Calculated properties

CN overlayer on Ti$_{5}$Si$_{3}$(0001) with both Si and Ti exposed, A = 1.44 nm²; r2SCAN+rVV10//rev-vdW-DF2 (remark: not checked against measurements; the surface itself rearranges; at best metastable in rev-vdW-DF2; run without spin, with rev-vdW-DF2's change with spin added); mean formation energy per adsorbate (6.9 per nm², against CH4(g), NH3(g) and H2(g)) 1.98 eV; mean formation energy per adsorbate (8.3 per nm², against CH4(g), NH3(g) and H2(g)) 2.14 eV
self-adatom on Ru(0001) precovered with 23.6 B atoms nm⁻², A = 1.02 nm²; rev-vdW-DF2 (remark: this method missed its lab check on clean surfaces; the layer has a lower arrangement that the search missed; the search may have missed a lower arrangement of the layer); formation energy (against Ru(s)) -0.27 eV; change in adsorption energy from the clean surface (positive if weaker) -1.61 eV
Si–Si bond cleavage by water in the Si cluster model SiH(OH)$_{2}$-SiH$_{3}$ in the aqueous phase, pure water, 3 explicit water molecules added, direct reaction, no adduct formed; ωB97M-V/C-PCM//B3LYP-D4 (remark: this method missed its lab check; the change with temperature is unreliable); log10 of the Eyring rate per bond in s⁻¹ (80 °C, in pure water) -3.5; log10 of the Eyring rate per bond in s⁻¹ (160 °C, in pure water) -2.1
a single Pd adatom on monolayer MoS2, unreacted with the surface; r2SCAN+rVV10 (remark: this method missed its lab check); binding energy against the free atom (positive if bound) 2.64 eV
pristine α-Al$_{2}$O$_{3}$(0001), surface Al atom (bonded to 3 O, and to C of the adsorbate; 0.2 Å above the adsorbate-free surface's top heavy atom) beside intact adsorbed CO, θ = 0.73 nm⁻²; r2SCAN ΔSCF on r2SCAN+rVV10 geometries; core-level Al 2p3/2 binding-energy shift (relative to the substrate's own line) 0.11 eV; initial-state part of the Al 2p3/2 shift (relative to the substrate's own line) -0.33 eV; final-state (screening) part of the Al 2p3/2 shift (relative to the substrate's own line) 0.44 eV
the gas-phase dissociative ionization e⁻ + Si2HCl5 → SiHCl2SiCl2⁺ + Cl + 2 e⁻, parent molecule: pentachlorodisilane; CCSD(T)//ωB97X-D3(BJ) (remark: not checked against measurements); thermochemical threshold energy at 0 K 12.07 eV
bare W(110), reaction nPrCOOH → C4H7O* + O* + H* (in which further bonds part too; nPrCOOH = butanoic acid), 1.13 nm² cell; RPBE//r2SCAN+rVV10 (remark: r2SCAN+rVV10 missed its lab check on barriers); transition-state energy (relative to the separated reactants) 0.07 eV
Pbcn-phase HfO$_{2}$ with Ti substituting 25% of the cations, no applied stress, one SQS realization with cell contents Hf$_{24}$Ti$_{8}$O$_{64}$; HSE06 on r2SCAN+rVV10 geometries (remark: not checked against measurements); calculated band gap (counting any defect levels) 4.86 eV
GeH4 adsorbed on TiN(111), with a full layer of NH in the places of the next N, coverage 1.08 per nm², intact; r2SCAN+rVV10 (remark: an idealized termination); deformation energy of the surface 0.00 eV; deformation energy of the adsorbate 0.00 eV; interaction energy of the deformed adsorbate and surface -0.22 eV; nonlocal dispersion term of the adsorption energy -0.16 eV; zero-point energy change on adsorption 0.02 eV; highest harmonic wavenumber of the adsorbate 2163 cm-1
solid Co(tmeda)(hfac)2, crystalline molecular solid, P21/c symmetry, primitive-cell Z = 4; r2SCAN-D4//rev-vdW-DF2 (remark: the same calculation in rev-vdW-DF2 missed its lab check on differences between like compounds); static sublimation energy (no vibrations) 122.9 kJ/mol; sublimation enthalpy at 298 K (estimated as the static energy minus 2RT) 118.0 kJ/mol; D4 dispersion part of the static sublimation energy 73.7 kJ/mol
interstitial boron just below the Co/Si-terminated (100) surface of CoSi, 1.3 B/nm², most stable site at depth ≤ 2.15 Å; BEEF-vdW on rescaled rev-vdW-DF2 geometries (remark: the same calculation in rev-vdW-DF2 missed its lab check on pure metals; a host atom moved far off its site; metastable, as a structure with a displaced host atom lies lower; reference state: run without spin, though it may be magnetic); energy relative to B on the surface 0.32 eV
the aqueous cleavage of the Si-N bond of Si(OH)3-NHSiH3 (a cluster model of silicon nitride) by NH2OH (by its O), 3 further explicit waters, etchant at 1 mol/L, associative path; ωB97M-V/C-PCM//B3LYP-D4 (remark: this method missed its lab check); Gibbs energy of the reactant complex relative to the separated reactants (25 °C) 12.7 kJ/mol; Gibbs energy of the first transition state relative to the separated reactants (Si-O forms, 25 °C) 89.5 kJ/mol; Gibbs energy of the first intermediate relative to the separated reactants (adduct, 25 °C) 68.4 kJ/mol; Gibbs energy of the second transition state relative to the separated reactants (H transfer, 25 °C) 63.8 kJ/mol; Gibbs energy of the second intermediate relative to the separated reactants (adduct, 25 °C) 38.7 kJ/mol; Gibbs energy of the third transition state relative to the separated reactants (Si-N breaks, 25 °C) 38.9 kJ/mol
InGaZnO$_{4}$ (P2/m), H$_\text{i}$–Li$_\text{Zn}$ center, ordered cations, spin moment of 1 μB in the +1 charge state and 0 μB in the 0 charge state; HSE06 (remark: such values missed their lab check); effective phonon energy (charge +1, along the +1/0 configuration coordinate) 27 meV; relaxation energy (charge 0, from the geometry of charge +1) 1.14 eV; Huang Rhys factor (charge 0, from the geometry of charge +1) 30; effective phonon energy (charge 0, along the +1/0 configuration coordinate) 34 meV; emission width at 0 K (electron capture at charge +1) 0.53 eV
surface reaction AlH(CH$_{3}$)_ads → AlH_ads + CH$_{3}$_ads at the Al/Ir-terminated (110) surface of IrAl; RPBE//rev-vdW-DF2 (remark: a bond is so stretched that an adsorbate may be little more than its pieces; the barrier may be far too high, as the path may not begin at the reactant's lowest pose; an earlier saddle may be higher); activation barrier from the adsorbed reactant 1.73 eV
gaseous ZnH(iPr)⁺, doublet, cation of: hydrido(isopropyl)zinc; ωB97X-D3(BJ); Zn-H distance (center to ligand) 1.523 Å; Zn-C distance (center to ligand) 2.148 Å; C-Zn-H angle 179 degrees
gas-phase reaction Ru(EtCp)(dmpd) + Si(OH)(NH2)3 → Ru(OSi(NH2)3)(EtCp) + Hdmpd, second reactant: a molecular model of a silanol on nitride; surface modeled: silicon nitride; Hdmpd: 2,4-dimethyl-1,3-pentadiene, dmpd: 2,4-dimethylpentadienyl; ωB97X-D3(BJ); activation entropy at 298 K and 1 bar (from separated reactants, singlet path) -198.8 J/(mol K); zero-point contribution to the activation enthalpy (from separated reactants, singlet path) -10.1 kJ/mol
Cu$_{3}$Pt (Pm$\bar{3}$m), antiphase boundary with (001) as its boundary plane, displacement vector 1/2[110]; LDA on r2SCAN geometries (remark: the same calculation in r2SCAN missed its lab check); fault energy -10.1 mJ/m²
pristine NiAl (110) facet, N atom (bonded to 2 C and Si, and to Al of the surface; one of 2 alike) of intact adsorbed SiH(NMe2)3, θ = 1.08 nm⁻²; r2SCAN ΔSCF on r2SCAN+rVV10 geometries (remark: not checked against measurements; at best metastable, as a reacted form is lower; the hole is probably overscreened in this small cell); core-level N 1s binding-energy shift (relative to N bonded to 2 C and Si in gaseous SiH(NMe2)3, after adding the adsorbate-free surface's work function) 0.97 eV; final-state (screening) part of the N 1s shift (relative to N bonded to 2 C and Si in gaseous SiH(NMe2)3, after adding the adsorbate-free surface's work function) -2.19 eV
amorphous HfO$_{2}$ surface bearing 6.7 OH groups per nm², reaction HfCp(NMe2)3 → HfCp(NMe2)3* (between the inhibitors; HfCp(NMe2)3 = (cyclopentadienyl)tris(dimethylamido)hafnium) at a full inhibitor layer of 1,3-dimethylimidazol-2-ylidene (bound by IMe + H* → C5H9N2*; 0.8 per nm²), supercell area of 1.19 nm²; optB88-vdW//r2SCAN+rVV10 (remark: not checked against measurements; one patch of a glass that a learned potential made; the top may be a constrained point on the way into the layer); transition-state energy (relative to the separated reactants) -1.06 eV; activation barrier (from the adsorbed state) 0.31 eV
surface formed by adsorbing 0.9 I per nm² on clean NiSi(010) (Miller indices in the Pnma cell whose shortest axis is b), reaction I(g) → I(surface), cell area 1.13 nm²; r2SCAN+rVV10 (remark: not checked against measurements; the starting surface has a lower form); mean reaction energy (from zero up to this coverage) -2.86 eV
zinc-blende Ge$_{0.5}$Si$_{0.5}$ (F$\bar{4}$3m), Cd$_\text{Ge}$, Δμ$_{i}$ = 0 for all elements, relative to the elemental phases; rev-vdW-DF2 with HSE06 band edges (remark: not checked against measurements); formation energy with Fermi level in mid gap 2.15 eV; most stable charge with Fermi level in mid gap -1 e
gas-phase electron-impact dissociative ionization e + TaClBr → TaBr⁺ + Cl + 2e; PBE0-D3(BJ)//ωB97X-D3(BJ) (remark: not checked against measurements; a ground state's spin is unsure); thermochemical threshold energy at 0 K 12.46 eV
beta-Si$_{3}$N$_{4}$ (P6$_{3}$/m), H$_\text{i}$–C$_\text{N}$ center, charge -1, spin 1/2, on the N site with 3 Si at a mean 1.74 Å, about Cs symmetry, nucleus: Si with 4 N at 1.71 to 1.73 Å, 3.11 Å from the atom with the most spin, mean of 2 alike; HSE06 (remark: this charge is never the stable one; the isotropic part lacks core polarization); isotropic ²⁹Si hyperfine coupling a -90.0 MHz; axial ²⁹Si hyperfine coupling b (A∥ = a + 2b) -3.96 MHz
formation of MoO$_{2}$(HCl)(NH$_{2}$)* from MoO$_{2}$(NH$_{3}$)Cl* on the Mo/N-terminated (001) surface of β-Mo$_{2}$N; RPBE//rev-vdW-DF2 (remark: only an estimate, as no saddle converged); activation barrier from the adsorbed reactant 1.48 eV